Simulation summary

the BiGaGe2 (114) surface in I-42d, tetragonal was studied in r²SCAN+rVV10, where its surface formation energy equals 0.75 J m-2.